Simulation summary

* MgTeO4 (space group P21/c), at 600 K: r²SCAN a-axis lattice thermal conductivity 6.3 W/(m·K), lattice thermal conductivity along the b axis 8.1 W/(m·K), c-axis lattice thermal conductivity 11 W/(m·K)
* MnO₆V₂ (space group #15), temp. 300 K: r2SCAN+U a-axis lattice thermal conductivity 2.3 W/(m·K), lattice thermal conductivity along the b axis 2.3 W/(m·K), c-axis lattice thermal conductivity 3.7 W/(m·K)
* MoO₈P₂ (space group #12), temp. 300 K: r2SCAN+rVV10 lattice heat conductivity 5.1 W/(m·K), isotope-pure lattice thermal conductivity (LTC) 5.1 W/(m·K), lattice contribution to the thermal conductivity with 100 nm grains 3.9 W/(m·K), phonon thermal diffusivity 2.3 mm²/s, CV 2.21 MJ/(m³ K), heat-capacity-weighted anharmonic phonon linewidth as a percentage of frequency 2.1
* CsMnP (space group P4/nmm), at 600 K: r2SCAN+rVV10 a-axis lattice thermal conductivity 2.3 W/(m·K), lattice thermal conductivity along the b axis 2.3 W/(m·K), c-axis lattice thermal conductivity 0.58 W/(m·K)
* CuPt-ordered InGaAs2 (space group R3m), at 300 K: r2SCAN+rVV10 lattice heat conductivity 20 W/(m·K), isotope-pure lattice thermal conductivity (LTC) 20 W/(m·K), lattice contribution to the thermal conductivity with 100 nm grains 8.5 W/(m·K), phonon thermal diffusivity 13 mm²/s, CV 1.54 MJ/(m³ K), heat-capacity-weighted anharmonic phonon linewidth as a percentage of frequency 0.79 [experiment: In0.5Ga0.5As (alloy, F-43m): thermal conductivity 0.05 W/(cm K) (polycrystal, lattice part, minimum of the alloy series)]
* AuAsSe (space group Pca21), at 300 K: r2SCAN+rVV10 a-axis lattice thermal conductivity 1.4 W/(m·K), lattice thermal conductivity along the b axis 12 W/(m·K), c-axis lattice thermal conductivity 10 W/(m·K)
* BiKO₈W₂ (space group #15), temp. 600 K: r²SCAN lattice heat conductivity 1.1 W/(m·K), isotope-pure lattice thermal conductivity (LTC) 1.1 W/(m·K), lattice contribution to the thermal conductivity with 100 nm grains 1.1 W/(m·K), phonon thermal diffusivity 0.40 mm²/s, CV 2.77 MJ/(m³ K), heat-capacity-weighted anharmonic phonon linewidth as a percentage of frequency 7.3
* AlPS4 (space group P-42c), at 600 K: r2SCAN+rVV10 a-axis lattice thermal conductivity 3.2 W/(m·K), lattice thermal conductivity along the b axis 3.2 W/(m·K)